DFT results

BHOC(CF₃)(CHC(CF₃)(O))/Cu(111); rev-vdW-DF2; smallest bond length between B of the adsorbate and Cu of the surface: 2.13 angstrom; smallest bond length between C of the adsorbate and Cu of the surface: 2.07 angstrom; smallest bond length between O of the adsorbate and Cu of the surface: 2.08 angstrom; adsorbate B–H bond length: 1.23 angstrom; adsorbate B–O bond length: 1.36 angstrom; longest O–C bond in the adsorbed species: 1.43 angstrom